silver tantalate (AgTaO<sub>3</sub>) (R-3c, No. 167), Mo substitutional on Ta, 1 in 8
functional: PBEsol
unit cell dimension a: 5.467 angstrom
unit cell dimension c: 13.78 angstrom
doped-site bond distance d<sub>avg</sub>, averaged over the 6 nearest neighbours: 1.953 angstrom
ΔV<sub>atom</sub>/V<sub>atom</sub>: -0.527 %

SnSi<sub>11</sub> (Cm, No. 8), P substitutional on Si (site 3 of 11), 1 in 33
functional: PBE
unit cell dimension a: 17.04 angstrom
lattice parameter b: 3.933 angstrom
unit cell dimension c: 7.870 angstrom
doped-site bond distance d<sub>avg</sub>, averaged over the 4 nearest neighbours: 2.447 angstrom
ΔV<sub>atom</sub>/V<sub>atom</sub>: -0.706 %

ordered Mg<sub>0.2</sub>Zn<sub>0.8</sub>O (Cm, No. 8), F substitutional on O (site 1 of 5), 1 in 15
functional: PBEsol
unit cell dimension a: 10.76 angstrom
lattice parameter b: 3.252 angstrom
unit cell dimension c: 7.941 angstrom
doped-site bond distance d<sub>avg</sub>, averaged over the 4 nearest neighbours: 2.173 angstrom
ΔV<sub>atom</sub>/V<sub>atom</sub>: 1.966 %

Ti2CuAl3 (Cm)
functional: PBE
unit cell dimension a: 9.098 angstrom
lattice parameter b: 3.836 angstrom
unit cell dimension c: 5.633 angstrom
density ρ: 4.332 g cm⁻³
average nearest-neighbor distance: 2.700 angstrom
conventional unit cell angle β: 110.5 deg

Sr2GaAl2Ge (Pmm2), Zn substituting for Ga, 1 in 4
functional: PBEsol
unit cell dimension a: 4.346 angstrom
lattice parameter b: 4.696 angstrom
unit cell dimension c: 7.528 angstrom
doped-site bond distance d<sub>avg</sub>, averaged over the 3 nearest neighbours: 2.467 angstrom
ΔV<sub>atom</sub>/V<sub>atom</sub>: -0.025 %

MgCdTe2 (P3m1)
functional: PBEsol
unit cell dimension a: 4.576 angstrom
unit cell dimension c: 7.463 angstrom

TaSi<sub>4</sub>C<sub>5</sub> (R3m, No. 160)
functional: PBEsol
unit cell dimension a: 3.126 angstrom
unit cell dimension c: 39.24 angstrom

TiMo (Cmmm, No. 65)
functional: PBEsol
unit cell dimension a: 3.132 angstrom
lattice parameter b: 4.627 angstrom
unit cell dimension c: 4.249 angstrom
density ρ: 7.756 g cm⁻³
average nearest-neighbor distance: 2.639 angstrom
minimum interatomic distance: 2.639 angstrom